Simulation summary

Compound & Case & Functional & Remark & Ru 3d5/2 BE (vs. E$_F$, one-point calibration to experiment) [eV] & Binding energy offset of the ruthenium 3d5/2 photoemission peak from the substrate's own peak [eV] \\
\hline
bare Ru(0001) & surface Ru atom (bonded to 9 Ru, and to As of the adsorbate; 0.1 Å above the adsorbate-free surface's top heavy atom) beside intact adsorbed AsH3, coverage 0.99 per nm² & RPBE ΔSCF on r²SCAN+rVV10 geometries & its lab check passed, but had no case like this; at best metastable, as a reacted form is lower & 279.73 & -0.26 \\